Simulation summary

crystal, symmetry, method, width of the hyperbolic range of photon energy [eV], chroma C*, lightness L*, redness a*, yellowness b*, least plasma energy over polarisations [eV]
Ba1 Cd1 Ga3, "I-4m2, tetragonal", r2SCAN, 0.00, 0.0, 81, 0.00, 0.0, 4.10
Ca2 Ga3 Zn1, "P-6m2, hexagonal", r2SCAN, 0.00, 16, 84.3, -6, 14, 4.17